Simulation summary

crystal, symmetry, case, theory, remark, result
amorphous SiO2 with 4.1 OH/nm², -, "reaction C3H9OSi* + H* → C3H10OSi at a full inhibitor layer of (dimethylamino)trimethylsilane (bound by SiMe3(NMe2) + H* → SiC3H9* + C2H7N; 2.8 per nm²), supercell area of 1.45 nm²", transition-state theory on optB88-vdW//r2SCAN+rVV10, r2SCAN+rVV10 missed its lab check on layers' densities and losses; a lower path may exist; an unconfirmed saddle; one patch of a glass that a learned potential made; the loss may only thin the layer; the slab has a lower form; with estimated vibrations, "common logarithm of the net per-site reaction rate in s⁻¹ at 150 °C, competition from other reactions ignored -6.0; common logarithm of the net per-site reaction rate in s⁻¹ at 250 °C, competition from other reactions ignored -1.5; common logarithm of the net per-site reaction rate in s⁻¹ at 350 °C, competition from other reactions ignored 1.2; common logarithm of the net per-site reaction rate in s⁻¹ at 450 °C, competition from other reactions ignored 3.0"
gaseous Hf(NH2)3(NMe2), -, name: triamido(dimethylamido)hafnium, r2SCAN-D4//ωB97X-D3(BJ), not checked against measurements, vertical ionisation energy (VIE) 7.58 eV; adiabatic ionization energy 6.93 eV
amorphous phase of In-Ga-Zn-O with 3:1:1 cation stoichiometry, -, "O atom (bonded to 3 In; 2.07 Å from the defect) at interstitial H (charge +1; as a hydroxyl; nearest metals In at 2.6 Å, In at 2.7 Å, Zn at 2.9 Å, In at 2.9 Å and In at 3.1 Å)", LAK on r2SCAN geometries, such values missed their lab check; a learned potential made the glass, ¹⁷O C_Q 4.95 MHz
Ru, P63/mmc, "P trapped at a vacancy, P next to 12 Ru", r2SCAN+rVV10 on rescaled r2SCAN geometries, "not checked against measurements; the small cell strains the interstitial, raising its energy", "E_b of interstitial P to the vacancy (no ZPE, E_b > 0 for attraction) 6.12 eV; P–vacancy binding energy (relative to interstitial P, positive for attraction, with r2SCAN ZPE correction) 6.19 eV"
diamond-cubic germanium, -, "Li substitutional, defect charge -1, spin moment 2 μ_B, concentration 1·10²⁰ cm⁻³, neglecting scattering by free electrons and holes", r2SCAN + T-matrix and Boltzmann transport, "this method missed its lab check on dopants that give free carriers; leaves out scattering by the defect's spin or reorientation; rough, as its electronic state depends on the k-points; rough, as an atom is too loosely held to be harmonic", lattice thermal conductivity κ_L at 300 K in the mass-only approximation for defect scattering 51.1 W/mK; lattice thermal conductivity κ_L at 300 K including only the force-constant perturbation of the defect 22.6 W/mK
a-InGaO (In:Ga = 3:1), -, "In atom (bonded to 4 O; 3.44 Å from the defect) at an O vacancy holding one H (charge +1; as H on metal; the missing O was bonded to 3 In and 1 Ga; nearest metals Ga at 1.8 Å, In at 2.3 Å, In at 2.4 Å, In at 2.8 Å and In at 3.7 Å)", r2SCAN meta-GGA, "not checked against measurements; a learned potential made the glass; without the cell's charged background, about 0.2 eV higher per unit of positive charge; with the core hole its sign may differ", "initial-state In 1s binding energy relative to the average for indium in the defect-free film 0.39 eV; In 1s BE shift (initial state only, same atom, defective minus pristine) -0.03 eV"
the gas-phase ion-pair formation e⁻ + NbFCl3 → NbFCl2⁺ + Cl⁻ + e⁻, -, -, ωB97M-V//ωB97X-D3(BJ), not checked against measurements, "E_th (thermochemical, 0 K) 8.69 eV"
amorphous phase of In-Ga-Zn-O with 2:1:2 cation stoichiometry, -, "O atom (bonded to 3 In and 1 Zn at 1.88 to 2.38 Å), melt-quench model no. 2, without defects", r2SCAN meta-GGA, such values missed their lab check; a learned potential made the glass, ¹⁷O C_Q 3.42 MHz; η (EFG) 0.21
the gas-phase dissociative ionization e⁻ + ZrCl2(OH)2 → ZrCl(OH)2⁺ + Cl + 2 e⁻, -, -, r2SCAN-D4//ωB97X-D3(BJ), not checked against measurements, "E_th (thermochemical, 0 K) 11.91 eV"
gas-phase reaction Sn(allyl)2 → Sn(allyl) + allyl, -, -, PBE0-D3(BJ), not checked against measurements, reaction enthalpy for bond cleavage at 298 K 170.8 kJ mol⁻¹; reaction entropy at 298 K and 1 bar 172 J/(mol K)
tantalum nitride, "P-6m2, #187", "free-standing wire, 0.43 nm across and running along [2-1-10],, modeled as a periodic Ta2N2 cell of 4 atoms", r2SCAN meta-GGA, "this method missed its lab check on elements' work functions; magnetic here, unlike the bulk, perhaps spuriously", work function 4.28 eV
Mo(C6H6)2(a) → Mo(C6H6)(a) + C6H6(a) on the molybdenum (321) surface, -, -, harmonic transition-state theory on r2SCAN+rVV10//rev-vdW-DF2, the same calculation in rev-vdW-DF2 missed its lab check on barriers; DFT didn't follow the whole path, "base-10 logarithm of the forward reaction rate constant in s⁻¹ at 200 °C 9.9; base-10 logarithm of the forward reaction rate constant in s⁻¹ at 300 °C 10.3; base-10 logarithm of the forward reaction rate constant in s⁻¹ at 400 °C 10.5; log10 k_b (s⁻¹ per site, unit coverages) at 300 °C -0.9; reactive sticking coefficient at 300 °C (log10) 0.0"
amorphous phase of In-Ga-Zn-O with 10:1:1 cation stoichiometry, -, "In atom (bonded to 6 O; 2.81 Å from the defect) at interstitial H (charge +1; as a hydroxyl; nearest metals In at 2.6 Å, In at 2.7 Å, In at 2.8 Å, Ga at 3.0 Å and In at 3.2 Å)", HSE06 on r2SCAN geometries, "such values missed their lab check, which had only other elements; a learned potential made the glass", quadrupole coupling constant C_Q of ¹¹⁵In -142 MHz
"NH2/NH-terminated β-Si3N4(0001) (6.0 NH2 nm⁻², 6.0 NH nm⁻²)", -, "band of the rock of CH3 bonded to C (mixed with the rock of CH3 bonded to N; C-C stretch of CH3 bonded to C; the highest in wavenumber of 3 such; 2 modes per cell) at the reacting site after the step N-H* + Hf(NEtMe)4 → N-Hf(NEtMe)3* + HNEtMe, simulation cell of 1.5 nm²", r2SCAN+rVV10, such values missed their lab check in r2SCAN+rVV10; the product may have lower forms, intensity-weighted band center in the harmonic approximation 1071 cm⁻¹
isolated neutral S–Sc atom pair, -, "lowest state found, E(AB) − E(A) − E(B)", scalar-relativistic LDA, not checked against measurements, potential energy of interaction with the atoms 0.45 Å apart 1010.7 eV; potential energy of interaction with the atoms 0.5 Å apart 758.8 eV; potential energy of interaction with the atoms 0.6 Å apart 457.4 eV; potential energy of interaction with the atoms 0.7 Å apart 295.5 eV; potential energy of interaction with the atoms 0.8 Å apart 188.9 eV; potential energy of interaction with the atoms 0.9 Å apart 116.4 eV
CH3CH(CH3)NC(CH2)NCH(CH3)CH3(ads) on NiSi(111) with Ni/Si termination, -, -, RPBE//rev-vdW-DF2, the same calculation in rev-vdW-DF2 missed its lab check, "formation energy (gas-phase references: CH4, NH3, H2) 8.80 eV"
"hydroxylated monoclinic HfO2(-111), with 2.3 terminal OH and 2.3 bridging OH per nm²", -, "N atom (bonded to 2 H and N; accepting an H bond from O, donating an H bond to O) of intact adsorbed N2H4, coverage 0.76 per nm²", r2SCAN on r2SCAN+rVV10 geometries, -, "ground-state QTAIM charge of N -0.82 e; net Bader charge of the core-ionized nitrogen atom, core-hole charge included -0.92 e; adsorbate Bader electron gain in the core-hole state (overstates charge transfer) 0.17"
isolated neutral Mg–Ag atom pair, -, "lowest state found, head-on (180° c.m. scattering), c.m. energies", scalar-relativistic PBE0, not checked against measurements, distance of closest approach at 1 eV 1.950 Å; distance of closest approach at 3 eV 1.778 Å; distance of closest approach at 10 eV 1.518 Å; distance of closest approach at 30 eV 1.264 Å; distance of closest approach at 100 eV 0.997 Å; distance of closest approach at 300 eV 0.747 Å
"Ca-Ti co-doped h-BN-like AlN (4.17% Ca, 4.17% Ti of cation sites), constrained to be planar", -, "zero pressure, one Al44Ca2Ti2N48 SQS", HSE06 on r2SCAN+rVV10 geometries, this method missed its lab check, theoretical electronic band gap (counting any defect levels) 2.93 eV
gaseous Ru(C6H6)2, -, name: bis(benzene)ruthenium, ωB97M-V//ωB97X-D3(BJ), -, ground state multiplicity M 1
"monoclinic (P21/c) Hf0.5Zr0.5O2 with La on 6.25% of the cation sites, Ce on 3.12% of the cation sites and compensating vacancies on 1.56% of the O sites", -, "stress-free, one quasi-random Zr15Hf14La2CeO63 cell", DFT-LDA, not checked against measurements, average high-frequency dielectric constant ε_∞ 5.24
gas-phase dissociative ionization e⁻ + InMe(OiPr) → InMe + OiPr⁺ (rearranged) + 2 e⁻, -, -, r2SCAN-D4//ωB97X-D3(BJ), not checked against measurements, "E_th (thermochemical, 0 K) 7.68 eV"
amorphous La2Si2O7, -, "reaction Si-O + H2O → Si-OH + H-O of one molecule with one Si-O bond, at one 1.62 Å bond picked for a low product, with the attacked Si bonded to 4 O, and the leaving O to 1 Si and 2 La at angles of 100° and 145° to the bond, with the molecule beside it, before it reacts", r2SCAN+rVV10, a learned potential made the glass; other bonds change too, Si–O distance for the scissile bond (attacked to departing atom) 1.64 Å; internuclear distance r between the attacked silicon and the oxygen of the attacking molecule 3.05 Å; distance of the transferred hydrogen atom from the molecule's oxygen atom 1.00 Å; O(leaving)–H(transferred) distance 2.46 Å
Ti5Si3, P63/mcm, "Cu on Ti's site, the lowest of the inequivalent sites, rich limits set by the pure elements or spontaneous vacancies, ignoring other compounds", PBEsol on r2SCAN geometries, not checked against measurements, "solution energy of Cu under Ti-rich conditions, relative to bulk Cu 1.67 eV; solution energy of Cu under Si-rich conditions, relative to bulk Cu 0.33 eV"